Bi6Cu2SiGeSe14 in P3 by HSE12 (remark: doubtful: it includes the strain energy of another functional's geometry) -> energy of mixing from Bi3CuSiSe7 and Bi3CuGeSe7 in the P63 structure 0.156 meV/atom